First-principles data

Calculations on Sr2Mo2CP2 (C2/m, monoclinic) with DFT (r2SCAN) yield a volumetric mass density of 5.194 g/cm³, a mean nearest-neighbor separation of 2.346 angstrom, a unit cell dimension a of 11.57 angstrom, a length of lattice vector b of 3.911 angstrom, a unit-cell edge length c of 7.313 angstrom and a cell angle beta (conventional cell) of 121.5 degrees. With DFT (r2SCAN), we obtain for InAl2Ga2N3As2 (Cm) a volumetric mass density of 5.236 g/cm³, a mean nearest-neighbor separation of 2.035 angstrom, a unit cell dimension a of 18.65 angstrom, a length of lattice vector b of 3.534 angstrom, a unit-cell edge length c of 4.986 angstrom and a cell angle beta (conventional cell) of 105.2 degrees. Calculations on Ru10CuPd (P-6m2) with DFT-PBEsol yield a volumetric mass density of 12.27 g/cm³, a mean nearest-neighbor separation of 2.601 angstrom, a unit cell dimension a of 2.688 angstrom, a unit-cell edge length c of 25.55 angstrom and a ⟨d⟩ from the Ru site to its 12 NNs of 2.656 angstrom. Calculations on Ti3Ta5 (P4/mmm) with DFT (r2SCAN) yield a volumetric mass density of 12.29 g/cm³, a mean nearest-neighbor separation of 2.828 angstrom, a unit cell dimension a of 3.317 angstrom, a unit-cell edge length c of 12.87 angstrom and a ⟨d⟩ from the Ti site to its 8 NNs of 2.856 angstrom.